| crystal | symmetry | system | theory | remark | result |
|---|---|---|---|---|---|
| interstitial O near the interface of amorphous HfO2 on amorphous Al2O3 | - | 0.3 Å into the amorphous Al2O3 from interface 2, bonded to 2 Al + 1 Hf at charge 0, bonded to 2 Al + 1 Hf at charge -2 | hybrid DFT (HSE06) | one site in one model; includes a wider rearrangement of the stack; the defect moves or rebonds away from this site; not converged with the cell's size; this method missed its lab check; includes rebonding | configuration-coordinate difference ΔQ between the 0 and -2 charge states 23.3 amu^½ Å |
| antiferrodistortive strontium titanate | - | W atom occupying a Ti lattice site, net spin 0 μB at charge +2 and 1 μB at charge +1 | hybrid DFT (HSE06) | depends on the cell's size; may include a distortion of the host itself | configuration-coordinate difference ΔQ between the q = +2 and q = +1 equilibrium geometries 1.51 amu^½ Å; largest shift in atomic position between the relaxed +2 and +1 charge states 0.08 Å |
| diamond cubic Si | Fd-3m | C on Si's site next to interstitial Cl, net spin 1 μB at charge 0 and 0 μB at charge -1, in a metastable form at charge -1 | DD-r2SCAN | one charge would lose its carrier to a band | configuration-coordinate difference ΔQ between the q = 0 and q = -1 equilibrium geometries 1.12 amu^½ Å; largest shift in atomic position between the relaxed 0 and -1 charge states 0.16 Å |
| diamond-cubic germanium | - | Si–vacancy pair, net spin 0 μB at charge 0 and 1 μB at charge -1, in a metastable form at charge -1 | HISS | the spin is unsure; the pair isn't bound at some charges | configuration-coordinate difference ΔQ between the q = 0 and q = -1 equilibrium geometries 4.34 amu^½ Å; largest shift in atomic position between the relaxed 0 and -1 charge states 0.29 Å |
| zincblende gallium phosphide | F-43m, no. 216 | Sb atom occupying a Ga lattice site, net spin 0 μB at charge 0 and 1 μB at charge -1 | HISS | - | configuration-coordinate difference ΔQ between the q = 0 and q = -1 equilibrium geometries 4.98 amu^½ Å; largest shift in atomic position between the relaxed 0 and -1 charge states 0.41 Å |
| extra O atom at an interstitial site near the amorphous Al2O3/amorphous In3GaZn2O8 interface | - | 3.4 Å into the amorphous In3GaZn2O8 from interface 2, bonded to 1 In + 1 O + 1 Zn at charge 0, bonded to 1 In + 2 Zn at charge -2 | hybrid DFT (HSE06) | one site in one model; the glass itself may hold the carrier; the defect moves or rebonds away from this site; not converged with the cell's size; its depth differs with its charge; this method missed its lab check; includes rebonding | configuration-coordinate difference ΔQ between the 0 and -2 charge states 13.9 amu^½ Å |
| O DB with two Hf back bonds near the amorphous HfO2/monolayer WS2 interface | - | 1.2 Å into the amorphous HfO2 from interface 1 | HSE06+D3(BJ) | one site in one model; one charge is only metastable; the glass itself may hold the carrier; this method missed its lab check; includes rebonding | configuration-coordinate difference ΔQ between the 0 and -1 charge states 9.1 amu^½ Å |
| near-interface V_Si at SiO2/4H-SiC(11-20) | - | 0.7 Å into the 4H-SiC from interface 1, at a site bonded to 3 C + 1 O | hybrid DFT (HSE06) | one site in one model; one charge is only metastable; the defect moves or rebonds away from this site; includes a wider rearrangement of the stack; its rebonding leaves an atom further out short of a bond; this method missed its lab check; includes rebonding | configuration-coordinate difference ΔQ between the -1 and -3 charge states 20.4 amu^½ Å |
| alpha-alumina | R-3c, no. 167 | Re atom occupying an Al lattice site, net spin 3 μB at charge +1 and 2 μB at charge 0 | DD-r2SCAN | - | configuration-coordinate difference ΔQ between the q = +1 and q = 0 equilibrium geometries 0.99 amu^½ Å; largest shift in atomic position between the relaxed +1 and 0 charge states 0.08 Å |
| HZO (HfZrO4) | Pc, no. 7 | interstitial N atom, net spin 1 μB at charge +2 and 0 μB at charge +1, in a metastable form at charge +1 | DD-r2SCAN | - | configuration-coordinate difference ΔQ between the q = +2 and q = +1 equilibrium geometries 2.68 amu^½ Å; largest shift in atomic position between the relaxed +2 and +1 charge states 0.26 Å |
| monoclinic ZrO2 | P21/c | Sn on Zr's site, net spin 1 μB at charge -1 and 0 μB at charge -2 | HISS | one charge is never the lowest (negative U) | configuration-coordinate difference ΔQ between the q = -1 and q = -2 equilibrium geometries 2.04 amu^½ Å; largest shift in atomic position between the relaxed -1 and -2 charge states 0.20 Å |
| rutile GeO2 | P42/mnm | Hg on Ge's site, net spin 0 μB at charge +2 and 1 μB at charge +1 | hybrid DFT (HSE06) | - | configuration-coordinate difference ΔQ between the q = +2 and q = +1 equilibrium geometries 1.10 amu^½ Å; largest shift in atomic position between the relaxed +2 and +1 charge states 0.11 Å |